Calculated properties

Within DFT (PBEsol), Cd4 S1 Se1 Te2 (Pm, monoclinic) (remark: without LO-TO splitting) is found to have an ω_max(Γ) of 258 cm⁻¹.